Within MACE-MPA-0+D3(BJ) (machine-learned potential), V_Cd^{×} in wurtzite cadmium oxide (36-atom cell, O-rich) is found to have an E_form of 2.12 eV.
A (100) slab of PtRu3 (No. 44) (5.4 Å film) was studied in DFT-r2SCAN, where its theoretical energy gap equals 0.00 eV.
As2GaIn2N (No. 44) was studied in DFT-PBEsol, where its lattice parameter a equals 3.848 Å, its b equals 12.06 Å, its length of lattice vector c equals 5.525 Å, its D_calc equals 6.000 g/cm^3, its mean NN distance equals 2.252 Å and its minimum interatomic distance equals 2.134 Å.
A neutral In vacancy (site 2 of 4) in In4AlAs5 (Cm) (30-atom cell) was studied in DFT-r2SCAN, where its mean radial displacement of the defect's first coordination shell (positive outward) equals -0.290 Å and its maximum displacement of a host atom from its unrelaxed position equals 0.331 Å.
A (10-10) film of Sc2Pb (about 9 Å thick, with Y for the outermost Sc) was studied in DFT-PBEsol, where its electronic density of states near the Fermi level (within about 0.2 eV) equals 1.543 states/eV per atom.
Within PBE+D3(BJ), the (11-20) surface of Cd2SSe (P3m1) (6.4 Å film) is found to have an electron affinity χ of 3.94 eV.
Within SevenNet-0+D3(BJ) (machine-learned potential), Ca2Ga3Ge3H3Sr (No. 146) is found to have a polycrystalline transverse sound velocity of 1.901 km s⁻¹ and a Debye characteristic temperature from elastic data of 245.1 K.
Li_Be^{×} in BeCuIrLi (No. 216) (32-atom cell) was studied in DFT-PBEsol, where its electronic density of states near the Fermi level (within about 0.4 eV) equals 0.287 states/eV per atom.
A (110) slab of AgAl2Co (No. 123) (8.1 Å film) was studied in DFT-r2SCAN, where its magnetic moment per atom equals 0.20 Bohr magnetons per atom.
Within DFT-r2SCAN, N_i^{×} in alpha-silicon nitride (28-atom cell, Si-rich) (remark: doubtful: it includes the strain energy of another functional's geometry) is found to have an E_form of 7.28 eV.
Within PET-OMAD-S (machine-learned potential), Bi_Hg in HgMg2SeTe2 (No. 119) (1 in 5) is found to have a ΔE_sub of 0.83 eV.
A (110) slab of AlAs3Ga2 (No. 36) (11.8 Å film) was studied in DFT-r2SCAN, where its electron affinity χ equals 3.75 eV.
Within DFT (LDA), Ge3O8Si (No. 71) is found to have a theoretical widest gap in the density of states around E_F of 2.367 eV and a theoretical electronic gap between occupied and empty levels of 2.367 eV.
The (100) surface of RuAuGe2 (Pmn21) (7.3 Å film) was studied in PET-OMat-S (machine-learned potential), where its surface energy σ equals 1.06 J m-2.
Within MACE-MPA-0 (machine-learned potential), Co3Ni4Pd8Pt (No. 160) is found to have an elastic stiffness coefficient c44 of 60.23 GPa and a max. Γ phonon freq. (computed cell) of 260.1 cm^-1.
Te substituting for Sb in In3P2Sb (P3m1) (1 in 4) was studied in PET-OMat-S+D3(BJ) (machine-learned potential), where its ΔE_sub equals -0.49 eV.
Within SCAN, V_K^{×} in KLaO2 (No. 166) (28-atom cell) is found to have a M_tot per cell of 1 μB and a max. atomic spin moment m_s of 0.092 μB.
A (100) slab of GeSi3Ti2 (No. 5) (6.4 Å film) was studied in SevenNet-l3i5 (machine-learned potential), where its surface energy σ equals 1.54 J m-2.
Al3As2Sb (No. 119) was studied in DFT-PBEsol, where its average volume per atom equals 24.9 Å³ per atom.
A (010) slab of Ge2SeTe (No. 8) (10.1 Å film) was studied in CHGNet 0.3.0 (machine-learned potential), where its surface energy σ equals 0.15 J m-2.
A (100) slab of AlSiY (No. 63) (8.0 Å film) was studied in AM05, where its electronic density of states near the Fermi level (within about 0.2 eV) equals 0.475 states/eV per atom.
Within DFT-PBEsol, the (11-20) surface of HfNbCN (P-6m2) (7.4 Å film) is found to have a mean NN distance of 2.092 Å, a z_max − z_min of the slab's atomic positions of 5.764 Å and a minimum interatomic distance of 2.061 Å.
The (010) surface of PtPdSi2 (Pmc21) (18.3 Å film) was studied in DFT-PBE, where its surface energy σ equals 1.87 J m-2.
Mn_Ti in PtSiTi (No. 216) (25% Mn) was studied in DFT-PBE, where its lattice parameter a equals 5.888 Å, its mean distance between the dopant and its 4 nearest neighbours equals 2.563 Å and its change in average atomic volume equals -0.437 %.
Within DFT-PBEsol, the (010) surface of SrCl2 (Pnnm) (16.6 Å film) is found to have an electron affinity χ of 2.53 eV.
Within DFT-PBEsol, Zn_Al in AlGaO3 (No. 155) (12.5% Zn) is found to have a M_tot per cell of 0.999 μB and a max. atomic spin moment m_s of 0.111 μB.
tin antimonide (No. 119) was studied in DFT-r2SCAN, where its electronic density of states near the Fermi level (within about 0.2 eV) equals 0.485 states/eV per atom.
Within DFT (LDA), V_O^{×} (next to 1 Ga and 3 Sc) in GaO4ScZn (No. 160) (28-atom cell) is found to have a mean radial displacement of the defect's first coordination shell (positive outward) of -0.134 Å and a maximum displacement of a host atom from its unrelaxed position of 0.942 Å.
Zn substituting for Al in GaAlPSb (R3m) (1 in 7) was studied in DFT-PBE, where its lattice parameter a equals 4.096 Å, its length of lattice vector c equals 20.58 Å, its mean distance between the dopant and its 4 nearest neighbours equals 2.524 Å and its change in average atomic volume equals -0.707 %.
Within DFT-PBEsol, Zn_Al (site 1 of 3) in Al3GaO6 (No. 146) (1 in 12) is found to have a lattice parameter a of 4.853 Å, a length of lattice vector c of 13.19 Å, a mean distance between the dopant and its 6 nearest neighbours of 2.047 Å and a change in average atomic volume of 1.339 %.
A (101) slab of Pb4Pt (No. 125) (6.7 Å film) was studied in DFT-PBEsol, where its mean NN distance equals 2.769 Å, its z_max − z_min of the slab's atomic positions equals 6.107 Å and its minimum interatomic distance equals 2.701 Å.
Within DFT-PBEsol, Ga_Al in AlAu4 (No. 166) (1 in 7) is found to have a lattice parameter a of 2.979 Å, a length of lattice vector c of 32.71 Å, a mean distance between the dopant and its 12 nearest neighbours of 2.817 Å and a change in average atomic volume of 0.073 %.